Calculated properties

monoclinic CaPb2WO6 (C2/m) by DFT-HSE06 → frequency of the lowest Γ-point optical mode (negative values denote imaginary frequencies) -40.08 cm^-1
orthorhombic Hf2Sn (Cmmm), -1% isotropic strain within the (100) plane by PET-OMat-S (machine-learned potential) → frequency of the lowest Γ-point optical mode (negative values denote imaginary frequencies) 83.67 cm^-1
tetragonal Ba2Lu2O5 (P4/mmm), -1.5% isotropic strain within the (001) plane by DFT-PBEsol → frequency of the lowest Γ-point optical mode (negative values denote imaginary frequencies) -34.14 cm^-1, average high-frequency dielectric constant 4.458, mean long-wavelength refractive index 2.111, birefringence n_∥ − n_⊥ relative to the optic axis 0.026
AgGeP (R3m), on the lattice of AuGeP by BEEF-vdW → frequency of the lowest Γ-point optical mode (negative values denote imaginary frequencies) 62.59 cm^-1